DFT results

At the r2SCAN level, Fe4Pt3Ni in P4/mmm shows a B$_0$ of 208 GPa.

According to HSE06+D3(BJ), substitutional Hf on the Sb site ($\mathrm{Hf_{Sb}}$) in Bi$_2$SSb$_2$Te$_5$ in No. 2 (1 in 6) has a computed widest band gap in the vicinity of the Fermi level of 0.436 eV and a computed gap between the highest occupied and lowest unoccupied levels of 0.000 eV.

According to PBEsol, the (001) surface of HfB12 in Fm-3m (7.3 Å film) has a specific surface energy of 4.02 J m⁻².

According to HISS, Zr6Ga2P in P-62m has a volume per atom of 19.8 Å3/atom.

According to HSE06, a thin (10$\bar{1}$1)-oriented layer of Ag$_2$Pd$_7$ (about 11 Å thick ({311} on the underlying cubic axes)) has an E$_{vac}$ − E$_F$ of 4.74 eV.

At the r2SCAN+D3(BJ)-ATM level, substitutional Se on the O site ($\mathrm{Se_{O}}$) (4-fold site) in orthorhombic lanthanum titanium trioxide in No. 62 (1 in 24) shows a DOS near E$_F$ (about ±0.4 eV) of 0.475 states/eV per atom.

At the PBEsol level, Cu$_2$EuSi$_2$ in No. 139 shows a computed band gap E$_g$ of 0.00 eV.

At the EV93 level, a (11$\bar{2}$0)-oriented CrO$_6$OsTl surface in No. 149 (7.6 Å film) shows a computed band gap E$_g$ of 0.51 eV.

At the PBEsol level, a neutral native As interstitial ($\mathrm{As_{i}}$) in AsB$_6$P$_5$ in No. 8 (24-atom cell, from the pure elements) shows an E$_f$ of 8.29 eV.

According to r2SCAN, a (010)-oriented Rh$_2$W surface in No. 62 (8.7 Å film) has a DOS near E$_F$ (about ±0.2 eV) of 0.918 states/eV per atom.

According to HSE06, a thin (001)-oriented layer of Au$_4$In$_3$Pd$_2$ (about 8 Å thick (on the ordered crystal's own axes), with Ag for the outermost In) has an E$_{vac}$ − E$_F$ of 4.60 eV.

According to HISS, a (001) film of ErTiGe (about 8 Å thick, with La for the outermost Er) (remark: doubtful) has an E$_{vac}$ − E$_F$ of 2.48 eV.